ML GeSe supported on Os(0001) by r2SCAN+rVV10 with HSE06 band edges (remark: the sheet didn't stay whole; this method failed a lab check: a barrier's change between two contacts, against spectra) -> Schottky barrier height for electrons 0.84 eV, Schottky barrier height for holes 1.03 eV
YGa₂ in contact with SiGe(001) by r2SCAN with HSE06 band edges (remark: this method failed its lab check) -> Schottky barrier height for electrons 0.42 eV, Schottky barrier height for holes 0.62 eV
orthorhombic CrB(021)/rhombohedral CaCO₃(101̄4) interface by r2SCAN+rVV10 with HSE06 band edges (remark: this method failed a lab check: a barrier's change between two metals on one substrate) -> Schottky barrier height for electrons 3.62 eV, Schottky barrier height for holes 3.51 eV
YRh in contact with 4H-SiC(0001̄) by r2SCAN with HSE06 band edges (remark: this method failed its lab check) -> Schottky barrier height for electrons 1.94 eV, Schottky barrier height for holes 1.19 eV
SrGe in contact with BP(001) by r2SCAN with HSE06 band edges (remark: this method failed its lab check) -> Schottky barrier height for electrons 1.20 eV, Schottky barrier height for holes 0.75 eV
amorphous LuPO4 on 4H-SiC by r2SCAN with hybrid band edges (remark: a learned potential made the glass; this method failed a lab check: barrier for electrons) -> ΔEc (LuPO₄ relative to 4H-SiC) 2.913 eV
Fd-3m ZrMo2(111) on Fm-3m Mg2Sn(111) by r2SCAN+rVV10 with HSE06 band edges (remark: this method failed a lab check: a barrier's change between two metals on one substrate) -> Schottky barrier height for electrons 0.12 eV, Schottky barrier height for holes -0.07 eV
hexagonal Ti₃Al(0001)/orthorhombic LaRhO₃(110) interface by r2SCAN+rVV10 with HSE06 band edges (remark: this method failed a lab check: a barrier's change between two metals on one substrate) -> Schottky barrier height for electrons 0.29 eV, Schottky barrier height for holes 1.85 eV
W in contact with F-terminated diamond(111) by r2SCAN with HSE06 band edges (remark: this method failed its lab check) -> Schottky barrier height for electrons 1.11 eV, Schottky barrier height for holes 4.19 eV
ZrSi on Si(111), with segregated B by r2SCAN with HSE06 band edges (remark: this method failed its lab check) -> Schottky barrier height for electrons 0.78 eV, Schottky barrier height for holes 0.34 eV
ErSi in contact with Si(001), with interfacial Te by r2SCAN with HSE06 band edges (remark: this method failed its lab check; 4f levels left out) -> Schottky barrier height for electrons 0.35 eV, Schottky barrier height for holes 0.77 eV
ML GeSe supported on ZrC(100) by r2SCAN+rVV10 with HSE06 band edges (remark: the sheet didn't stay whole; this method failed a lab check: a barrier's change between two contacts, against spectra) -> Schottky barrier height for electrons 1.086 eV, Schottky barrier height for holes 0.785 eV
Al(001)/MgO(110) interface by r2SCAN+rVV10 with HSE06 band edges -> Schottky barrier height for electrons 2.19 eV
Nb₄N₅ in contact with AlGaN₂(0001̄) by r2SCAN with HSE06 band edges (remark: this method failed its lab check) -> Schottky barrier height for electrons 2.05 eV, Schottky barrier height for holes 2.13 eV
a-Hf₀.₇Ti₀.₃O₂ on a GaN substrate by r2SCAN with hybrid band edges (remark: a learned potential made the glass; this method failed a lab check: barrier for electrons) -> ΔEc (Hf₀.₇Ti₀.₃O₂ relative to GaN) 1.182 eV
MoSi₂ in contact with Si(111), with interfacial Pd by r2SCAN with HSE06 band edges (remark: this method failed its lab check) -> Schottky barrier height for electrons 0.64 eV, Schottky barrier height for holes 0.48 eV
NbNi₃ in contact with O-terminated diamond(111) by r2SCAN with HSE06 band edges (remark: this method failed its lab check) -> Schottky barrier height for electrons 3.42 eV, Schottky barrier height for holes 1.87 eV
YSe in contact with GaAs(110) by r2SCAN with HSE06 band edges (remark: this method failed its lab check) -> Schottky barrier height for electrons 0.86 eV, Schottky barrier height for holes 0.37 eV
a-Ta₀.₇Ca₀.₃O₁.₄₉N₀.₃₇ on a GaN substrate by r2SCAN with hybrid band edges (remark: a learned potential made the glass; this method failed a lab check: barrier for electrons) -> ΔEc (Ta₀.₇Ca₀.₃O₁.₄₉N₀.₃₇ relative to GaN) 0.973 eV
cubic Ir(100)/tetragonal FeGa₃(001) interface by r2SCAN+rVV10 with HSE06 band edges (remark: this method failed a lab check: a barrier's change between two metals on one substrate) -> Schottky barrier height for electrons 0.58 eV, Schottky barrier height for holes 0.34 eV
cubic Au(110)/monoclinic LiTa₃O₈(110) interface by r2SCAN+rVV10 with HSE06 band edges (remark: this method failed a lab check: a barrier's change between two metals on one substrate) -> Schottky barrier height for electrons 0.98 eV, Schottky barrier height for holes 3.92 eV
TiN(001)/NaCl(001) interface by r2SCAN+rVV10 with HSE06 band edges -> Schottky barrier height for electrons 1.54 eV
rhombohedral PdCoO₂(0001)/rhombohedral CaCO₃(101̄4) interface by r2SCAN+rVV10 with HSE06 band edges (remark: this method failed a lab check: a barrier's change between two metals on one substrate) -> Schottky barrier height for electrons 2.60 eV, Schottky barrier height for holes 4.53 eV
ScSe in contact with GaAs(001) by r2SCAN with HSE06 band edges (remark: this method failed its lab check) -> Schottky barrier height for electrons 0.64 eV, Schottky barrier height for holes 0.59 eV
Re in contact with In₂AsP(110) by r2SCAN with HSE06 band edges (remark: this method failed a lab check: a barrier's change between two contacts on one III–V crystal; this method failed a lab check: a barrier's change between two nitrides or other such compounds on Si or Ge) -> Schottky barrier height for electrons -0.17 eV, Schottky barrier height for holes 0.92 eV
Rh(001)/La₂SiO₅(100) interface by r2SCAN+rVV10 with HSE06 band edges -> Schottky barrier height for electrons 2.96 eV
In in place of Si at the interface of TiSi(010) on Si(110), 1.59×10¹⁴ per cm² by HSE06 hybrid DFT (remark: an idealized interface; the same calculation in r2SCAN failed its lab check) -> Schottky barrier height for electrons, φBn 0.47 eV, hole barrier height 0.68 eV
ErAu on Si(111) by r2SCAN with HSE06 band edges (remark: this method failed its lab check; 4f levels left out) -> Schottky barrier height for electrons 0.32 eV, Schottky barrier height for holes 0.79 eV
ML GaSe supported on Ru(112̄0) by r2SCAN+rVV10 with HSE06 band edges (remark: the sheet didn't stay whole; this method failed a lab check: a barrier's change between two contacts, against spectra) -> Schottky barrier height for electrons 1.003 eV, Schottky barrier height for holes 1.985 eV
a-Hf₀.₈Sr₀.₂O₁.₈ on a 4H-SiC substrate by r2SCAN with hybrid band edges (remark: a learned potential made the glass; this method failed a lab check: barrier for electrons) -> ΔEc (Hf₀.₈Sr₀.₂O₁.₈ relative to 4H-SiC) 0.887 eV
cubic ScAs(100)/trigonal Te(101̄0) interface by r2SCAN+rVV10 with HSE06 band edges (remark: this method failed a lab check: a barrier's change between two metals on one substrate) -> Schottky barrier height for electrons 0.53 eV, Schottky barrier height for holes -0.12 eV
a-Nb₀.₈Y₀.₂O₂.₃ on a Ga₂AsSb substrate by r2SCAN with hybrid band edges (remark: a learned potential made the glass; this method failed its lab check) -> ΔEc (Nb₀.₈Y₀.₂O₂.₃ relative to Ga₂AsSb) 1.167 eV, ΔEv (hole barrier) 3.73 eV